We ran HSE06 hybrid DFT on H interstitial near the interface between HfO₂ and Ga-terminated GaAs(001) (0.7 Å into the amorphous HfO2 from interface 2, the lower cation-terminated (001) face of GaAs against HfO2, bonded to 1 O at charge +1, bonded to 1 O at charge -1) (remark: one site in one model; one charge is only metastable; the H stays a proton, with its electrons on the stack's own atoms; this method missed its lab check) and found that its +1/0 trap level above the GaAs valence band edge is 1.86 eV, its trap level (+1/0) below E_C of GaAs is -0.61 eV, its (+1/0) charge transition level above the VBM of amorphous HfO₂ is 4.05 eV, its (+1/0) charge transition level below the CBM of amorphous HfO₂ is 1.50 eV, its +1/-1 trap level above the GaAs valence band edge is 1.47 eV and its trap level (+1/-1) below E_C of GaAs is -0.23 eV.
We ran r2SCAN meta-GGA on the Ga vacancy (V_Ga) near the Al₂O₃/Ga-terminated GaAs(001) interface (3.2 Å from interface 1 toward the GaAs bulk, top cation-terminated (001) GaAs/Al₂O₃ boundary, bonds to 4 As) (remark: one site in one model; a metastable level in HSE06; includes a wider rearrangement of the stack; not converged with the cell's size; the same calculation in HSE06 missed its lab check) and found that its 0/-1 trap level above the GaAs valence band edge is 0.69 eV and its -1/-2 trap level above the GaAs valence band edge is 0.75 eV.